DFT results

r2SCAN gives Li₄Mn₂(CN₂)N₂ [I4/mmm] a magnetic moment of 0.0 μB/atom.
HSE06 predicts that Y3SbTe3 [R3m] has a calculated band gap of 0.7 eV.
r2SCAN+U predicts that Cs₂CrTiCl₆ [C2] has a volume of 29 Å³/atom.
r2SCAN predicts that Hg₂GaWO₆ [Imm2] (without spin polarization) has a density of 9.19 g/cm³ and a cohesive energy of 4.36 eV/atom.
vdW-DF-cx predicts that Pb₄S₃I₂ [R3̄m] has a volume of 31 Å³/atom.
r2SCAN+rVV10 gives BaFeCu₅As₂ [Pmm2] a volume of 17 Å³/atom.
r2SCAN+U gives K₄Ni₃FeO₈ [P2] (remark: the magnetic order is undecided) a largest atomic moment of 3.61 μB, a magnetisation of 0.10 T and a lead of parallel spins over the best other order of -90 meV per magnetic atom.
r2SCAN+U predicts that AcCoO3 [Pm-3m] has a formation energy of -2.5 eV/atom.